First-principles data

* second transition state in the aqueous cleavage of the Si-Si bond of Si(OH)3-Si(OH)3 (a cluster model of silicon) by HF2⁻, 3 further explicit waters, etchant at 1 mol/L, associative path; at this point: Si-Si breaks: ωB97M-V/SMD//B3LYP-D4 Wiberg index of the scissile Si–Si bond to the leaving group 0.28, partial charge on the central Si from IAO population analysis 1.85 e, net atomic charge of the leaving Si from IAO population analysis 0.97 e
* the second intermediate in the aqueous cleavage of the Si-Si bond of SiF3-SiF3 (a cluster model of silicon) by F⁻, 3 further explicit waters, etchant at 1 mol/L, associative path; at this point: adduct: ωB97M-V/SMD//B3LYP-D4 Wiberg index of the scissile Si–Si bond to the leaving group 0.75, partial charge on the central Si from IAO population analysis 1.66 e, net atomic charge of the leaving Si from IAO population analysis 1.47 e, Si-O Wiberg bond order (new bond) 0.35
* second transition state in the aqueous oxidation of the Si-Si bond of SiF-Si across the dimer of a nine-atom cage cut from Si(100) and capped with H (a cluster model of silicon) by HO2⁻, 3 further explicit waters, etchant at 1 mol/L, multistep oxidation; at this point: Si-O forms, Si-Si breaks, O-O breaks and H transfer: ωB97M-V/SMD//B3LYP-D4 Wiberg index of the scissile Si–Si bond to the leaving group 0.60, partial charge on the central Si from IAO population analysis 0.88 e, net atomic charge of the leaving Si from IAO population analysis -0.06 e